Computed values

r2SCAN+U with the gap of HSE06, with independent particles run on Bi25FeO40 (No. 195) finished: extinction coefficient k of the film at 248 nm = 0.73, film refractive index at 248 nm = 3.01
r2SCAN meta-GGA run on MgP2O6 (110) (No. 15) finished: specific surface energy = 0.62 J/m^2
r2SCAN+rVV10 run on Hg8Bi (No. 2) finished: Ep,mid/Ep,max of the three principal plasma energies = 0.97, fraction of incident solar radiation absorbed by a flat surface = 26 %, luminous transmittance in daylight (10 nm film) = 23 %, quasi-static Q_LSPR (−ε1/ε2) at 532 nm = 0.72, reflectance (532 nm) = 66 %, absolute reflectance anisotropy between polarizations at 532 nm = 7 points
DFT (PBEsol) run on PaAs (Fm-3m) finished: Allen–Dynes logarithmic average frequency = 11.3 meV, product λ⟨ω²⟩ of EPC constant and mean square phonon frequency = 15 meV²